{"formula": "akimotoite (MgSiO3)", "case": "Fe_Si defect, 25% Fe", "xc": "PBEsol+SOC", "M_tot per cell [μB]": 2.001, "maximum spin magnetic moment on a single atom [μB]": 1.731, "maximum absolute local orbital moment [μB]": 0.099}